Calculated properties

r²SCAN+SOC gives β-Ti₃Au (#223) an electronic DOS in a window of about ±0.4 eV centered on the Fermi energy of 0.991 states/eV per atom. RS-DDH gives Mo substituting for In in thortveitite-type In₂Si₂O₇ (on 1 of 6 sublattice sites) (remark: doubtful) a calculated largest gap near EF of 3.591 eV. HSE06 gives Cs₄PdPtTe₄ (#12) a mixing energy relative to Cs₂PdTe₂ and Cs₂PtTe₂ in the Immm structure of 1.974 meV atom⁻¹. HSE06 predicts that Li substituting for Ti in ramsdellite TiO₂ (on 1 of 8 sublattice sites) has a calculated largest gap near EF of 1.862 eV, a calculated HOMO-LUMO gap of 1.862 eV, a total magnetic moment per cell of 3 Bohr magnetons and a highest spin moment of any atom of 1.074 Bohr magnetons. In the lab, undoped TiO2 (phase not stated) shows a band gap of 3.03 eV (300 K). PBEsol gives a (110) slab of alpha-NaVO₃ (#15) (thickness t = 13.8 Å) a surface energy of 0.3 J/m^2. PBEsol predicts that Co₄NiSi₁₀ (#139) has a lattice parameter along the a axis of 3.762 Å and a lattice parameter c of 26.60 Å. r²SCAN predicts that Al substituting for Ge (next to 4 Au and 4 Hf) in HfZrAu₂Ge₄ (#99) (on 1 of 16 sublattice sites) has an electronic DOS in a window of about ±0.4 eV centered on the Fermi energy of 0.395 states/eV per atom. r²SCAN predicts that neutral interstitial O in LaIrSbO₆ (#149) (27 atoms/cell) has a maximum host-atom displacement of 0.687 Å. TM predicts that a (010) slab of CsRbPdSe₂ (#44) (thickness t = 19.0 Å) has a CBM depth below vacuum of 3.4 eV. r²SCAN predicts that V substituting for Ga in SC16 GaAs (Pa-3) (1 in 16) has a lattice parameter along the a axis of 6.960 Å, a mean distance between the dopant and its 4 nearest neighbours of 2.497 Å and a per-atom volume change ΔV/V0 of -0.175 %. r²SCAN+rVV10 predicts that Mg₂NiCu (#225) has an electronic DOS in a window of about ±0.2 eV centered on the Fermi energy of 0.411 states/eV per atom and an avg. Fermi velocity vF of 8.064 10⁵ m/s. PET-OMAD-S (machine-learned potential) gives PdCu₃Ga₃ (#176) a Voigt–Reuss–Hill shear modulus of 34.64 GPa, a Young's modulus (Voigt–Reuss–Hill average) of 94.58 GPa, an elastic tensor component C11 of 143.2 GPa, an elastic tensor component C12 of 90.28 GPa, an elastic tensor component C13 of 102.3 GPa and an elastic tensor component C33 of 192.8 GPa. HSE06 gives ordered AlAs₀.₅Sb₀.₅ (#6) (remark: doubtful: it includes the strain energy of another functional's geometry) an E_form of -0.4 eV/atom. PBEsol gives neutral interstitial Ca in Ca₂CuN₂ (#139) (vs. pure elements, 25 atoms/cell) an E_form of 1.5 eV. r²SCAN gives Cd substituting for Zn in Pt₅PdZn₂ (#55) (on 1 of 8 sublattice sites) an electronic DOS in a window of about ±0.4 eV centered on the Fermi energy of 0.770 states/eV per atom. LDA gives a (111) slab of Ni (thickness t = 8.0 Å) a net magnetic moment μ of 0.6 Bohr magnetons per atom. r²SCAN predicts that Zn substituting for Cr in K₂LiCrF₆ (#225) (on 1 of 4 sublattice sites) has a total magnetic moment per cell of 8 Bohr magnetons and a highest spin moment of any atom of 2.559 Bohr magnetons. rVV10 predicts that a 2D sheet of HfTiS₂Se₂ (#12) (1L nanosheet) has a CBM depth below vacuum of 5.6 eV. PBEsol gives a neutral H vacancy in HCrO2 (Cc) (32-atom cell, from the pure elements) (remark: doubtful: it relaxed to a cell whose proportions differ from the given one's by over 8%) an E_form of 1.1 eV. LDA gives a neutral Br-site vacancy in a sheet of RhPoBr (vs. pure elements, 36 atoms/cell) (remark: doubtful: it includes the strain energy of another functional's geometry) an E_form of 2.9 eV. PBEsol+DMFT predicts that the (110) surface of Mn3Co5Ni2 (P4/mmm) (3.4 Å film) (remark: not the ground state) has a long-time d-shell moment in the paramagnet (maximum over sites) of 3.808 Bohr magnetons and a highest instantaneous on-site magnetic moment of the d electrons of 3.904 Bohr magnetons. SOGGA11 predicts that Fe substituting for Co (site 1 of 2) in kotoite-type Co₃B₂O₆ (on 1 of 12 sublattice sites) (remark: not the ground state; doubtful: it includes the strain energy of another functional's geometry) has an energy of substitution of -0.6 eV. r²SCAN gives P substituting for Se (site 1 of 3) in Rb₂Sb₂SSe₃ (#1) (on 1 of 12 sublattice sites) a total magnetic moment per cell of 1 Bohr magnetons and a highest spin moment of any atom of 0.297 Bohr magnetons. r²SCAN+D3(BJ)-ATM predicts that Sb substituting for Se in Rb₂Cd₂OSe₂ (#12) (on 1 of 8 sublattice sites) (remark: doubtful: it includes the strain energy of another functional's geometry) has an energy of substitution of 2.7 eV.